## MgPt3 in Cmmm
r2SCAN results
electron-phonon resistivity at 300 K: 7.0 micro-ohm cm

## Ag2S3TeTiZn in Cm
MACE-MPA-0+D3(BJ) (machine-learned potential) results
GH: 11.84 GPa
aggregate Young's modulus Y (VRH): 32.95 GPa
VRH Poisson's ratio: 0.391
longitudinal wave velocity of the polycrystalline aggregate: 3.665 km/s
speed of sound (shear waves, polycrystal): 1.548 km/s
Debye temperature ΘD from the average sound velocity: 182.7 K